Computed values

MgPtAs (F$\bar{4}$3m) by HSE06 → calculated band gap 0.00 eV
Se2S (P21), Sb substituting for Se (site 2 of 2), 1 in 24 by r2SCAN+D3(BJ) → substitution energy 0.36 eV
Ca$_{2}$Au$_{2}$Zn (P4/mbm) by r²SCAN → volume 23.3 Å³/atom
CdHgO$_{2}$ (R$\bar{3}$m), (11$\bar{2}$0) surface plane, 5.2 Å film by PBEsol → surface energy 0.51 J/m2
U2O2Te (I4/mmm), (101) surface, 3.7 Å film by PBEsol+U → calculated band gap 0.73 eV
Sc$_{3}$InN$_{4}$ (I4/mmm), C substitutional on N (C$_{N}$) (next to 2 In and 4 Sc), 12.5% C by HSE06 (remark: doubtful) → net spin moment of the cell 0.223 μB, largest spin moment on one atom 0.065 μB
CoC$_{4}$N$_{2}$H$_{4}$Cl$_{2}$, neutral antisite C on the Cl sublattice (C$_{Cl}$) in a sheet, 26-atom cell by r²SCAN → net spin moment of the cell 3 μB, largest spin moment on one atom 1.458 μB
Sr2AgGa (P21/m), Na substituting for Sr (next to 4 Ag and 3 Ga), 1 in 16 by r2SCAN+SOC (remark: doubtful: it includes the strain energy of another functional's geometry) → substitution energy 0.71 eV
BaIrRhP$_{2}$ (I$\bar{4}$m2), neutral antisite Ir on the Rh sublattice (Ir$_{Rh}$), 25-atom cell by HSE06 → density of states within about 0.4 eV of the Fermi level 0.385 states/eV per atom
Sc6BSe5 (C2/m) by LDA → density of states within about 0.4 eV of the Fermi level 0.450 states/eV per atom
HfWO5 (Pm) by PBEsol → formation energy -2.66 eV/atom
Y$_{2}$Zn$_{6}$Ge$_{3}$ (P$\bar{6}$2m), (10$\bar{1}$0) surface plane, 6.5 Å film by HSE06 → work function 3.68 eV
LaNi$_{2}$Al$_{5}$ (Immm), (010) surface plane, 17.5 Å film by MACE-MPA-0 (machine-learned potential) → surface energy 1.46 J/m2
Sr2TiAlO6 (Fm-3m), point defect Va_Ti^{0}, 40-atom cell by r²SCAN → mean outward shift of the defect site's first shell of neighbours 0.098 Å, largest shift of a host atom 0.149 Å
Sr$_{4}$N$_{2}$FBr (C2/m) by SevenNet-0+D3(BJ) (machine-learned potential) → volume 21.4 Å³/atom
SrCaAuN (P2$_{1}$/m), Ba substitutional on Ca (Ba$_{Ca}$), 1 in 8 by HSE06 → substitution energy 1.07 eV